First-principles data

With HSE06@PBE, we obtain for a 3C-carborundum(110) slab [F-43m] (H-terminated 9.2 Å slab) an electron affinity of 2.74 eV.
With MS2, we obtain for SnSiGe2 [Fmm2] a N(E) within ~0.4 eV of E_F of 0.329 states/eV per atom.
Calculations on the point defect Bi_Hf (site 1 of 2) in Hf3ZrO8 [I-42m] (sublattice concentration 1/6) with MACE-MPA-0 (machine-learned potential) yield a substitution energy E_sub of 7.95 eV.
Calculations on Zr2SnPtS8 [C2/m] with PBE+D3(BJ) yield a cell volume per atom of 21.0 Å³ per atom.
Calculations on a RhCuAl4(100) slab [I422] (6.0 Å thick layer) with PBEsol yield a surface energy γ of 1.76 J m-2.
Calculations on Heusler Ni2MnSn [Fm-3m] with LAK yield a N(E) within ~0.4 eV of E_F of 0.555 states/eV per atom, a spin polarization P close to the Fermi level of -37.63 % and a largest single-site spin moment (m_max) of 3.870 μ_B.
Calculations on LaLu5Sc2O12 [Cm] with mBJ (remark: doubtful) yield a directionally averaged hole effective mass (harmonic mean) of 2.748 mₑ.
With AM05, we obtain for the point defect V_O^{×} (4-fold site) in m-hafnium(IV) oxide (cell size N_atoms = 24) a calculated largest eigenvalue gap in the neighborhood of the Fermi level of 2.163 eV and a calculated occupied-unoccupied gap of 1.287 eV. As measured, undoped HfO2 (monoclinic, P21/c) has a band gap of 5.8 eV.
With PBE, we obtain for the (11-20) surface of TaNbC2 [P-6m2] (6.1 Å film) a N(E) within ~0.2 eV of E_F of 0.455 states/eV per atom.
Calculations on the (001) facet of Al (aluminium) [Fm-3m] (8.1 Å thick layer) with RPBE yield a workfunction of 4.27 eV. Measurements on it find a work function of 4.41 eV (fcc, (001) face).
With LDA, we obtain for a diamond-cubic germanium(001) slab (H-terminated 5.7 Å slab) a calculated direct band gap of 2.099 eV.
With PBE, we obtain for the (100) facet of NbO2 (niobium(IV) oxide) [C2/m] (6.2 Å thick layer) a mean nearest-neighbour (NN) spacing of 1.919 angstrom, a distance between the top and bottom atomic planes of the slab of 5.885 angstrom and a minimum nearest-neighbour distance of 1.800 angstrom.